First-principles data

rearranged hydroxyl-terminated (OH) hexagonal La2O3(0001) slab after HF adsorption at 5.0 molecules nm⁻², 1.20 nm² cell; r2SCAN+rVV10 (remark: a rebuilt layer, which a real surface needn't reach); number of broken back bonds per cell 9
hydroxylated wurtzite ZnO(0001) (5.6 bridging OH/nm²), surface Zn atom (bonded to 4 O; 1.3 Å below the adsorbate-free surface's top heavy atom; one of 3 alike) beside reacted ZnEt2 (split into C2H5Zn (on O) and C2H5 (on Zn)), coverage 0.92 per nm²; r2SCAN ΔSCF on r2SCAN+rVV10 geometries (remark: its lab check passed, but had no case like this; the slab has an unscreened polarization field; the slab's own field lowers the top's lines by roughly 0.2 eV against the substrate's; its calibration, in a metal, may not carry over; other products may be lower); binding energy Eb of the zinc 2p3/2 level with respect to the vacuum level of the surface without adsorbates (calibrated to one measured line) 1024.68 eV
4H-SiC, (H_i + V_C) complex, on the hexagonal site of C, net spin 1 μB at charge +2 and 0 μB at charge +1, in a metastable form at charge +1; r²SCAN (remark: one charge is never the lowest (negative U); such barriers missed their lab check, and real ones can be far lower); classical hole trapping barrier from configuration-coordinate potential energy curves, defect charge +1 before capture 0.01 eV; Marcus-theory energy barrier to hole capture, initial charge +1 0.01 eV
lone Mn adatom at a square-microfaceted A step on Ag(111); transition-state theory on PBEsol with r2SCAN+rVV10's prefactor (remark: the same calculation in r2SCAN+rVV10 missed its lab check on barriers; the adatom is metastable, as it's lower once it enters or rearranges the surface); periphery-diffusion hopping rate per path along the foot of the step at 25 °C 2.4e+06 s⁻¹; periphery-diffusion hopping rate per path along the foot of the step at 100 °C 4.2e+07 s⁻¹; periphery-diffusion hopping rate per path along the foot of the step at 250 °C 1.1e+09 s⁻¹; periphery-diffusion hopping rate per path along the foot of the step at 400 °C 6.6e+09 s⁻¹
periodic (001) heterostructure of alternating BaTiO3 and BaSnO3 perovskite layers, 3 and 1 cation planes in turn, stress-free, space group Amm2, pseudocubic axes a ≤ b; PBEsol on r2SCAN+rVV10 geometries (remark: this method missed its lab check); ε∞ along a 5.36; high-frequency dielectric constant along b 5.36; high-frequency dielectric constant along c 5.67
aqueous conversion of [Bi(C4H5O6)(H2O)7]²⁺ (square antiprismatic, singlet, ligand bound by 1 carboxyl O, protonated at alcohol O ×2 and carboxyl O) to [Bi(C4H5O6)(H2O)6]²⁺ (pentagonal bipyramidal, singlet, ligand bound by 1 carboxyl O, protonated at alcohol O ×2 and carboxyl O), balanced by liquid water; ligand, in any protonation state: L-tartrate; ωB97M-V/SMD//B3LYP-D4 with no outer waters (remark: not checked against measurements); standard-state Gibbs free energy change (25 °C) 18.8 kJ/mol
InGaZnO4 (P2/m), (Si_Ga + N_O) complex, with its cations ordered, on the O site with 2 Ga + 2 Zn neighbours at a mean 2.03 Å, net spin 1 μB at charge +1 and 0 μB at charge 0; r²SCAN (remark: such barriers missed their lab check, and real ones can be far lower); electron capture barrier Eb (classical, CCD, initial charge state q = +1) 0.00 eV; ΔEb for e⁻ capture (Marcus), initial charge state +1 0.01 eV; classical hole trapping barrier from configuration-coordinate potential energy curves, defect charge 0 before capture 0.01 eV; Marcus-theory energy barrier to hole capture, initial charge 0 0.02 eV
β-Si3N4(10-10) with surface densities of 4.5 nm⁻² for NH2 and 4.5 nm⁻² for NH, band of the Si-N stretch of NH2 bonded to Hf and Si (mixed with the wag of NH2 bonded to Si; 2 modes per cell) at the reacting site after the step N-H* + Hf(NMe2)4 → N-Hf(NMe2)3* + HNMe2, 1.3 nm² cell; r2SCAN+rVV10 (remark: not checked against measurements; the product may have lower forms); infrared intensity per cell for polarization perpendicular to the surface 46 km/mol
rutile SnO2, La_Sn, charge -1, no free-carrier scattering, 1e20 defects/cm³; PBEsol (partly with r2SCAN force constants) + T-matrix and Boltzmann transport (remark: the same calculation in r2SCAN missed its lab check on dopants that give free carriers; the defect's scattering is probably a little low); average phonon-defect scattering rate at 1.5 THz 7.8 ns⁻¹; average phonon-defect scattering rate at 2 THz 47 ns⁻¹; average phonon-defect scattering rate at 3 THz 92 ns⁻¹; average phonon-defect scattering rate at 4 THz 100 ns⁻¹; average phonon-defect scattering rate at 6 THz 120 ns⁻¹; average phonon-defect scattering rate at 8 THz 76 ns⁻¹
pristine Al(111) slab, gain peak (mostly the umbrella of CH3 bonded to N) in the infrared difference spectrum (after less before, reacting groups only, field normal to the surface, 20 cm-1 line width) of the step Hf(NMe2)4 → Hf(NMe2)3* + NMe2*, 1.1 nm² cell; r2SCAN+rVV10 (remark: not checked against measurements; the product may have lower forms); increase in IIR per cell, reported as one line of the same peak amplitude 3.5 km/mol
homogeneous gas-phase silylation step VCl4 + Si2Cl6 → V(SiCl3)Cl3 + SiCl4; transition-state theory with Eckart tunneling on ωB97M-V//ωB97X-D3(BJ) (remark: not checked against measurements); common logarithm of the high-pressure limiting rate coefficient in cm³ molecule⁻¹ s⁻¹ at 100 °C -47.0; common logarithm of the high-pressure limiting rate coefficient in cm³ molecule⁻¹ s⁻¹ at 200 °C -40.3; common logarithm of the high-pressure limiting rate coefficient in cm³ molecule⁻¹ s⁻¹ at 300 °C -35.9; common logarithm of the high-pressure limiting rate coefficient in cm³ molecule⁻¹ s⁻¹ at 400 °C -32.7
HfO2 (Pca21), Sc on Hf's site next to Ta on Hf's site, charge -1, spin 1/2, about C1 symmetry, nucleus: Hf with 7 O at 2.01 to 2.25 Å, 3.9 Å from the atom with the most spin; DD-PBE0 on HSE06 geometries (remark: the electron may be partly the host's own); N↑ − N↓ in the atom's Voronoi cell 0.006 electrons
Sc-doped m-HfO2 (P21/c), 6.25 cat% Sc, with 1.56% compensating O vacancies, clamped to the polar phase's (111) plane at +2% biaxial strain, in its own lowest orientation, one quasi-random Hf30Sc2O63 cell; HSE06 on r2SCAN+rVV10 geometries (remark: not checked against measurements); shift of the highest occupied level from its position in the polar Pca2_1 film, using anion alignment -0.20 eV; ΔEC relative to the polar Pca21 film (aligned at the anions) -0.08 eV
Si2N2O, O PKA, sinoite structure, axes c < b < a, bonded to 2 Si, 200-atom cell at 0 K, kicked about 3° off [010], 74° from pointing at a bonded neighbour, on a line that passes 1.6 Å from the Si atom 0.4 Å ahead, one trajectory after a recoil of 18.8 eV; PBEsol on r2SCAN geometries (remark: not checked against measurements); trajectory's peak potential energy above that of the defect-free crystal 13.60 eV
pristine tantalum (110) substrate, O atom (bonded to H and C, and to 2 Ta of the surface) of intact adsorbed EtOH, coverage 0.81 per nm²; RPBE ΔSCF on r2SCAN+rVV10 geometries (remark: not checked against measurements; at best metastable, as a reacted form is lower); core-level O 1s binding-energy shift (relative to O bonded to H and C in gaseous EtOH, after adding the adsorbate-free surface's work function) -0.35 eV
Si4O5N2/Si(001), Si atom (bonded to 1 H at 1.51 Å, 1 O at 1.66 Å and 2 Si at 2.32 to 2.35 Å; bonded to the added H; 1.1 Å into the Si from the interface) at a regular Si-Si bond with added 2 H (charge +2; 0.6 Å into the Si from the interface) in a stack; HSE06 ΔSCF (remark: atoms' shifts narrowly missed their lab check; one small model of the interface; the frozen core made Si's shifts 12% too large in test molecules); Si 2p XPS chemical shift from the mean binding energy inside the defect-free silicon 2.05 eV
W adatom on Ag(2 ML)/W(110), pseudomorphic; transition-state theory on RPBE with r2SCAN+rVV10's prefactor (remark: not checked against measurements; a lower site may have been missed; the adatom is metastable, as it's lower once it enters or rearranges the surface; the added element's arrangement is assumed; the prefactor is assumed, and may be tenfold off); exchange rate per path with a surface atom at 25 °C 610000 s⁻¹; exchange rate per path with a surface atom at 100 °C 1.2e+07 s⁻¹; exchange rate per path with a surface atom at 250 °C 3.8e+08 s⁻¹; exchange rate per path with a surface atom at 400 °C 2.5e+09 s⁻¹
amorphous In-Zn oxide (In:Zn = 2:1), Zn atom (bonded to 4 O; 2.37 Å from the defect) at interstitial H (charge -1; as H on metal; nearest metals Zn at 1.6 Å, Zn at 2.4 Å, In at 2.7 Å, In at 3.3 Å and In at 3.4 Å); r²SCAN (remark: such values missed their lab check; a learned potential made the glass; usually not the lowest form at this charge; the sign means little, as η is near 1); ⁶⁷Zn NQCC (C_Q) 38.0 MHz; quadrupolar asymmetry 0.93
reaction Si3H8* + F* → SiH3SiH2SiH2* + HF* on Si-terminated PtSi(011) (axes b < a < c) precovered with 5.1 F per nm², 1.58 nm² cell; harmonic transition-state theory on RPBE//rev-vdW-DF2 (remark: it may split as it lands; the surface itself rearranges); log10(kf/s⁻¹) at 200 °C, per site at unit coverages -9.2; log10(kf/s⁻¹) at 300 °C, per site at unit coverages -5.4; log10(kf/s⁻¹) at 400 °C, per site at unit coverages -2.7
cyclo[C(CH2CH3)CH2CH2CH2CH] adsorbed on Al-terminated NiAl(100); rev-vdW-DF2; nearest surface Al distance from adsorbate C 2.02 Å; r_max(C–C), adsorbate-internal bonds 1.59 Å
splitting of surface-bound CH4 into surface-bound CH3 and H on the Al/Co-terminated (110) face of CoAl already carrying 4.4 AlCl adsorbates per square nanometer, 0.91 nm² cell; harmonic transition-state theory on r2SCAN+rVV10//rev-vdW-DF2 (remark: the same calculation in rev-vdW-DF2 missed its lab check on clean surfaces' barriers; the program warned about an electronic state; the slab's lower magnetic state isn't used); log10 k_fwd (s⁻¹) at 200 °C 5.3; log10 k_fwd (s⁻¹) at 300 °C 6.2; log10 k_fwd (s⁻¹) at 400 °C 6.8
CH3CO on η2-CuAl(001), Al/Cu termination, axes chosen so that b < c < a; rev-vdW-DF2 (remark: this method missed its lab check); formation energy w.r.t. CH4(g) + H2O(g) + H2(g) 1.28 eV
amorphous indium gallium zinc oxide (In:Ga:Zn = 3:1:1 in atomic ratio) with interstitial fluorine, mean over sites; HSE (remark: a learned potential made the glass; not checked against measurements; a lower hop is often missed; one hop doesn't show how mobile it is); minimum hopping barrier Eb of F in charge state -1 0.89 eV
amorphous In-Zn mixed oxide with a molar In-to-Zn ratio of 1:3, O atom (bonded to 3 In and 1 Zn; 3.50 Å from the defect) at an O vacancy holding one H (charge -1; as H on metal; the missing O was bonded to 3 In and 1 Zn; nearest metals In at 1.6 Å, In at 2.0 Å, Zn at 2.3 Å, In at 2.7 Å and In at 3.6 Å); HSE06 on r2SCAN geometries (remark: such values missed their lab check; a learned potential made the glass; it may ionize in a larger cell; metals trap two of the electrons, and in HSE06 such forms are almost never as stable as charge +1); ¹⁷O quadrupolar coupling constant C_Q -2.06 MHz
ZB GaAs, (Si_Ga + O_As) complex, charge +2, Cs symmetry, local vibrational mode: the 2nd highest of 4; PBEsol at r2SCAN's lattice; ω_harm (64-site cell, 1 k-point) 387 cm-1
amorphous In-Ga-Zn oxide (In:Ga:Zn = 1:3:2), Zn atom (bonded to 4 O; 3.75 Å from the defect) at an O vacancy holding one H (charge +1; as H on metal; the missing O was bonded to 2 In and 1 Ga; nearest metals In at 1.9 Å, In at 2.1 Å, Ga at 2.8 Å, Zn at 3.3 Å and Ga at 3.4 Å); r²SCAN (remark: such values missed their lab check; a learned potential made the glass); ⁶⁷Zn NQCC (C_Q) 28.5 MHz; quadrupolar asymmetry 0.68
dissociation of adsorbed AlCl3 into adsorbed AlCl2 and Cl on Al/Ir-terminated IrAl(110) with 9.8 preadsorbed F atoms per nm², 1.02 nm² cell; harmonic transition-state theory on rev-vdW-DF2 (remark: this method missed its lab check on clean surfaces' barriers; the surface itself rearranges; the layer rearranges into a lower form than its reference; an adsorbed state may be short-lived; it may split as it lands; the layer has a lower arrangement that the search missed; counts from the reactant's rearranged layer; the search may have missed a lower arrangement of the layer; may include a further rebuilding of the surface; may be too fast, as any rise to the separated fragments isn't counted); log10 k_fwd (s⁻¹) at 200 °C 11.8; log10 k_fwd (s⁻¹) at 300 °C 12.0; log10 k_fwd (s⁻¹) at 400 °C 12.1
N2 on acac-precovered Ru(0001) (2.5 acac/nm²), 1.59 nm² cell, acac: acetylacetonate; RPBE//rev-vdW-DF2 (remark: the same calculation in rev-vdW-DF2 missed its lab check on clean surfaces); adsorption energy (negative values indicate binding) -0.01 eV
Ni2Al3 (P-3m1), dissolved Ir, rich limits set by the pure elements or spontaneous vacancies, ignoring other compounds; optB86b-vdW on r2SCAN geometries (remark: the same calculation in r2SCAN missed its lab check; this route is in doubt); equilibrium activation energy Q for diffusion via Al vacancies in the Ni-rich limit, measured from its lowest-energy site 3.53 eV; Al-rich equilibrium activation enthalpy of diffusion via V_Al, with its most stable site as the zero of energy 7.13 eV
Sb migration along the Σ5 (310)[001] symmetric tilt grain boundary in fcc Rh; RPBE (remark: the same calculation in r2SCAN missed its lab check); energy change on segregation from the lowest-energy site in bulk Rh (negative if energetically favourable) -0.63 eV
wurtzite GaN (P63mc), Be on Ga's site next to In on Ga's site, charge -1, atom: N with 1 Be at 1.78 Å, 2 Ga at 1.92 to 1.93 Å and 1 In at 2.09 Å, 1.8 Å from the defect; PBEsol ΔSCF on r2SCAN geometries (remark: such values missed their lab check); N 1s XPS chemical shift relative to the defect-free host -0.93 eV
germanium (100) surface (2×1) whose dimers each carry one hydrogen atom and one OH group, with all the groups on the same side of the row, Si atom (in Cl5Si2; bonded to 3 Cl and Si) of the adsorbed product of the step O-H* + Si2Cl6 → O-Si(SiCl3)Cl2* + HCl (SiCl3 = trichlorosilyl), coverage 0.78 per nm²; HSE06 ΔSCF on r2SCAN+rVV10 geometries (remark: its lab check passed, but had no case like this; the product may have lower forms); binding energy Eb of the silicon 2p3/2 level with respect to the vacuum level of the surface without adsorbates (calibrated to one measured line) 108.01 eV